Simulation summary

1. MgHg$_4$Te$_5$ (I-4m2): Boltzmann equation in r2SCAN proportion of the phonon thermal conductivity due to interband tunnelling at 300 K in r2SCAN 11.48 %, mean relative phonon linewidth at 300 K (r2SCAN) 7.1 %
2. Ag$_2$Al$_2$Te$_3$S (C2): Boltzmann equation in r2SCAN proportion of the phonon thermal conductivity due to interband tunnelling at 300 K in r2SCAN 7.07 %, max/min LTC anisotropy at 300 K (DFT-r2SCAN + BTE) 1.32, smallest eigenvalue of the κ$_L$ tensor at 300 K (r2SCAN-BTE) 0.94 W/(m·K), mean relative phonon linewidth at 300 K (r2SCAN) 3.2 %, direction-averaged lattice contribution to the thermal conductivity at 300 K from Boltzmann transport theory at the r2SCAN level 1.12 W/(m·K)
3. cadmium pyroborate (Cd$_2$B$_2$O$_5$) (P-1): Boltzmann equation in r2SCAN proportion of the phonon thermal conductivity due to interband tunnelling at 300 K in r2SCAN 16.31 %, max/min LTC anisotropy at 300 K (DFT-r2SCAN + BTE) 1.54, smallest eigenvalue of the κ$_L$ tensor at 300 K (r2SCAN-BTE) 1.99 W/(m·K), mean relative phonon linewidth at 300 K (r2SCAN) 4.2 %, direction-averaged lattice contribution to the thermal conductivity at 300 K from Boltzmann transport theory at the r2SCAN level 2.42 W/(m·K)
4. TiGeO4 (Cmmm): Boltzmann equation in r2SCAN proportion of the phonon thermal conductivity due to interband tunnelling at 300 K in r2SCAN 2.54 %, max/min LTC anisotropy at 300 K (DFT-r2SCAN + BTE) 2.14, smallest eigenvalue of the κ$_L$ tensor at 300 K (r2SCAN-BTE) 12.87 W/(m·K), mean relative phonon linewidth at 300 K (r2SCAN) 2.3 %, direction-averaged lattice contribution to the thermal conductivity at 300 K from Boltzmann transport theory at the r2SCAN level 19.00 W/(m·K)
5. ZnPt$_3$O$_6$ (Cmmm): Boltzmann equation in r2SCAN proportion of the phonon thermal conductivity due to interband tunnelling at 300 K in r2SCAN 1.01 %, max/min LTC anisotropy at 300 K (DFT-r2SCAN + BTE) 1.67, smallest eigenvalue of the κ$_L$ tensor at 300 K (r2SCAN-BTE) 16.53 W/(m·K), mean relative phonon linewidth at 300 K (r2SCAN) 1.2 %, direction-averaged lattice contribution to the thermal conductivity at 300 K from Boltzmann transport theory at the r2SCAN level 21.98 W/(m·K)
6. Ba$_3$Ca$_2$Si$_2$N$_6$ (C2/c): Boltzmann equation in r2SCAN proportion of the phonon thermal conductivity due to interband tunnelling at 300 K in r2SCAN 11.18 %, max/min LTC anisotropy at 300 K (DFT-r2SCAN + BTE) 1.21, smallest eigenvalue of the κ$_L$ tensor at 300 K (r2SCAN-BTE) 2.40 W/(m·K), mean relative phonon linewidth at 300 K (r2SCAN) 1.7 %, direction-averaged lattice contribution to the thermal conductivity at 300 K from Boltzmann transport theory at the r2SCAN level 2.59 W/(m·K)
7. BaCuSiTe$_3$ (Pc): Boltzmann equation in r2SCAN proportion of the phonon thermal conductivity due to interband tunnelling at 300 K in r2SCAN 39.41 %, max/min LTC anisotropy at 300 K (DFT-r2SCAN + BTE) 1.13, smallest eigenvalue of the κ$_L$ tensor at 300 K (r2SCAN-BTE) 0.32 W/(m·K), mean relative phonon linewidth at 300 K (r2SCAN) 6.1 %, direction-averaged lattice contribution to the thermal conductivity at 300 K from Boltzmann transport theory at the r2SCAN level 0.34 W/(m·K)
8. CsEr6CI12 (R-3): Boltzmann equation in r2SCAN proportion of the phonon thermal conductivity due to interband tunnelling at 300 K in r2SCAN 19.77 %, mean relative phonon linewidth at 300 K (r2SCAN) 4.7 %